formula; symmetry; theory; result
Ca2SiSe4; Fddd; HSEsol; formation energy -1.46 eV atom⁻¹
ordered Ba0.5Sr0.5O; P4/mmm; G₀W₀@r2SCAN; "G0W0-corrected r2SCAN minimum direct band gap 4.03 eV; minimum direct gap minus fundamental gap from G0W0 on top of r2SCAN 0.02 eV"
Yb4BaO5; I4/m; r2SCAN meta-GGA; net magnetic moment μ 0.00 μB per atom
CrBi3O6; P2_1/m; r2SCAN+U; atomic volume 16.5 Å3/atom